First-principles data

Task: estimate the HSE06 on r²SCAN geometries result for an O atom (bonded to 2 In and 1 Ga; 3.59 Å from the defect) at interstitial H (charge -1; as a hydroxyl; nearest metals Ga at 2.4 Å, Ga at 2.7 Å, In at 2.7 Å, Ga at 2.8 Å and Ga at 3.1 Å) in a-In–Ga–Zn–O with cation ratio In:Ga:Zn = 2:1:1 (remark: such values missed their lab check; a learned potential made the glass; the structure isn't a minimum in HSE06; it may ionize in a larger cell; metals trap two of the electrons, and in HSE06 such forms are almost never as stable as charge +1; the sign means little, as η is near 1).
Answer: ¹⁷O quadrupole coupling constant (C_Q) -3.29 MHz